Simulation summary

Sr3Cr2O8 (C2), (100) surface, 12.9 Å film by DFT-PBEsol → E_vac − EF 3.10 eV